crystal	space group	system	method	remark	result
Zn<sub>2</sub>HgCd<sub>3</sub>Te<sub>6</sub>	Pm, monoclinic	neutral V<sub>Zn</sub> center (site 2 of 2), calculated in a cell of 24 atoms	DFT-r2SCAN	-	mean outward shift of the defect site's first shell of neighbours -0.100 Å; largest shift of a host atom 0.200 Å
Cu3NbS3Se	R3m	P substituting for Se, 1 in 4	DFT-r2SCAN	-	calculated widest gap near the Fermi level 1.573 eV; calculated gap between filled and empty levels 0.000 eV
In<sub>3</sub>AgAs<sub>2</sub>S<sub>2</sub>	P-4m2, tetragonal	P<sub>As</sub> center, 1/8 substitution	DFT-HSE06	-	calculated widest gap near the Fermi level 0.717 eV; calculated gap between filled and empty levels 0.717 eV
Ag<sub>3</sub>AsSe<sub>4</sub>	P-43m, cubic	Ge<sub>As</sub> center, 1/4 substitution	MS-PBEl	doubtful: it includes the strain energy of another functional's geometry	substitution energy -0.75 eV
FrLiPo	P4/nmm	-	PET-MAD-S 1.6 (machine-learned potential)	-	bulk modulus 12 GPa
Au<sub>3</sub>Sb<sub>2</sub>	Ibam, orthorhombic	(010) face, 22.7 Å thick film	DFT-r2SCAN	-	surface energy 0.45 J/m²
NiMnSc<sub>2</sub>O<sub>6</sub>	P2<sub>1</sub>/c, monoclinic	(010) face, 8.0 Å thick film	r2SCAN+rVV10	not the ground state	largest spin moment on one atom 2.642 μB
VTa<sub>2</sub>TiC<sub>3</sub>	R3m, rhombohedral	neutral Ta<sub>i</sub> center, calculated in a cell of 28 atoms	DFT-PBEsol	-	density of states within about 0.4 eV of the Fermi level 0.466 states/eV per atom